DFT results

monoclinic PbGe₃O₈ (P2) was studied in r2SCAN, where its formation energy equals -1.56 eV/atom. ZnCd3STe3 (R3m) was studied in LDA (remark: doubtful: it includes the strain energy of another functional's geometry), where its formation energy equals -0.40 eV/atom. Within PBEsol+D3(BJ), triclinic Sn₂K₃RbI₁₂ (P1) is found to have a formation energy of -1.44 eV/atom. Within r2SCAN+D3(BJ), a 2D slab of monoclinic Sn₃TiS₇Se (Pm) (thickness 1 layer) is found to have a formation energy of -0.69 eV/atom. Within PBEsol, rhombohedral Lu₄Sr₃O₉ (R3) is found to have a formation energy of -3.31 eV/atom. Rb2Cs2Au8AsP3 (C222) was studied in PBEsol, where its formation energy equals -0.35 eV/atom. Within r2SCAN, tetragonal Cd₄MgS₃Te₂ (I4̄m2) is found to have a formation energy of -0.79 eV/atom. Within HSE06, hexagonal CsBrClF (P6₃mc) is found to have a formation energy of -1.48 eV/atom. Within r2SCAN, BaCa4Se5 (C2/m) is found to have a formation energy of -2.30 eV/atom. orthorhombic Cu₂InTl₃Cl₄Br₄ (Amm2) was studied in OFR2 (remark: doubtful: it includes the strain energy of another functional's geometry), where its formation energy equals -0.84 eV/atom. monoclinic Fe₃Si₄ (C2/m) was studied in r2SCAN, where its formation energy equals -0.06 eV/atom. Within HSE06, Ti4CrAlN2 (P-6m2) (remark: doubtful: it includes the strain energy of another functional's geometry) is found to have a formation energy of -1.05 eV/atom. Within SevenNet-l3i5 (machine-learned potential), orthorhombic Au₃AgTa₆ (Amm2) is found to have a formation energy of -0.09 eV/atom. rhombohedral KIBr₂ (R3̄m) was studied in r2SCAN, where its formation energy equals -1.17 eV/atom. Within HSE06, tetragonal GaNb₄Sb₂ (I4/mcm) (remark: doubtful: it includes the strain energy of another functional's geometry) is found to have a formation energy of -0.45 eV/atom. Within PBEsol, orthorhombic Ni₆Pt₅Co (Immm) is found to have a formation energy of -0.07 eV/atom. Within rVV10, a 2D slab of monoclinic NiFeSe₄ (C2/m) (thickness 1 layer) is found to have a formation energy of -0.11 eV/atom. monoclinic Mo₃Nb₂Se₁₀ (Cm) was studied in BEEF-vdW (remark: doubtful: it includes the strain energy of another functional's geometry), where its formation energy equals -0.70 eV/atom. orthorhombic Cu₄TiHf₂Si₄ (Immm) was studied in PET-OMAD-S (machine-learned potential), where its formation energy equals -0.54 eV/atom. tetragonal CuCo₄Sc₅ (P4/mmm) was studied in HSE06 (remark: doubtful: it includes the strain energy of another functional's geometry), where its formation energy equals -0.20 eV/atom. Within HSE06, tetragonal Cs₂GeI₄ (I4/mmm) is found to have a formation energy of -1.20 eV/atom. Within LDA, rhombohedral CdPb₄S₃Se₂ (R3m) (remark: doubtful: it includes the strain energy of another functional's geometry) is found to have a formation energy of -0.53 eV/atom. Within rev-vdW-DF2, HfSc2Pt2Ag3 (Amm2) (remark: doubtful: it includes the strain energy of another functional's geometry) is found to have a formation energy of -0.68 eV/atom. Within r2SCAN, monoclinic Al₂GaCu₃Se₆ (C2) is found to have a formation energy of -0.69 eV/atom. tetragonal RhCaSb₂ (P4/nmm) was studied in PBEsol, where its formation energy equals -0.69 eV/atom. tetragonal NiTiHfSi₂ (I4̄m2) was studied in r2SCAN+rVV10, where its formation energy equals -0.55 eV/atom. A 2D slab of trigonal ReLi₂Br₆ (P3̄1m) (thickness 1 layer) was studied in rVV10 (remark: not the ground state), where its formation energy equals -1.06 eV/atom. trigonal Cu₂SrBaSi₂ (P3̄m1) was studied in SG4 (remark: doubtful: it includes the strain energy of another functional's geometry), where its formation energy equals -0.29 eV/atom. Within PET-MAD-S 1.6 (machine-learned potential), tetragonal WVSi₄ (P4/mmm) is found to have a formation energy of -0.37 eV/atom. Within vdW-DF2, a 2D slab of monoclinic Cr₂NbSe₆ (C2/m) (thickness 1 layer) (remark: doubtful: it includes the strain energy of another functional's geometry) is found to have a formation energy of -0.49 eV/atom. Within PBEsol, ZnInF6 (R-3) is found to have a formation energy of -2.03 eV/atom. Within r2SCAN, Pt2Cu3Al2 (R3m) is found to have a formation energy of -0.24 eV/atom.